Computed values

- isolated slab with 8 metal-atom layers built from bulk P42/nmc HfO₂ in the (112) orientation, indexed on a 3.6 × 3.6 × 5.2 Å cell, with 1 H2O taken up on each face per 36 Å² cell: r²SCAN+rVV10 (remark: not checked against measurements; it may have no barrier to the lower form; sensitive to the arrangement of H; only metastable) average Bader charge per cation in cation layer 1 from the higher-E_vac surface 2.63 e, average Bader charge per cation in cation layer 2 from the higher-E_vac surface 2.64 e, average Bader charge per cation in cation layer 3 from the higher-E_vac surface 2.68 e, average Bader charge per cation in cation layer 4 from the higher-E_vac surface 2.66 e, average Bader charge per cation in cation layer 5 from the higher-E_vac surface 2.67 e, average Bader charge per cation in cation layer 6 from the higher-E_vac surface 2.68 e